Calculated properties

Compound & Space group & Theory & Computed least direct gap [eV] \\
\hline
Pb$_4$TeCl$_6$ & No. 44 & HSE06 & 2.75 \\